Computed values

When a (010)-oriented surface of magnesium beryllium telluride MgBe2Te3 [No. 9] (18.9 Å thick film) is calculated with mBEEF (remark: doubtful: it includes the strain energy of another functional's geometry), the E_surf is 0.38 J m⁻².